1. amorphous SiO2 with 4.1 OH/nm², reaction O-H* + CoCp(CO)2 → O-Co(CO)2* + CpH (CoCp(CO)2 = dicarbonyl(cyclopentadienyl)cobalt), 1.45 nm² of surface per supercell: ωB97M-V//r2SCAN+rVV10 (remark: r2SCAN+rVV10 missed its lab check on barriers; a lower path may exist; one patch of a glass that a learned potential made; other bonds change too; the slab has a lower form) activation barrier (from the adsorbed state) 2.04 eV, transition-state energy (relative to the separated reactants) 1.05 eV
2. Si(100)-(2×1), with one H on each dimer atom, etch step (*Si)2SiF2 + HF(g) + HF(g) → (*Si)SiF3 + *SiH + HF(g) (HF breaking the Si-Si back bond, with a second HF as the proton's relay; once the site has reacted with 1 HF), 1.18 nm² cell: ωB97M-V//r2SCAN+rVV10 (remark: r2SCAN+rVV10 missed its lab check on barriers; other bonds change too) activation barrier (from the adsorbed state) 1.89 eV, transition-state energy (relative to the separated reactants) 1.24 eV, reverse barrier (from the adsorbed products) 2.79 eV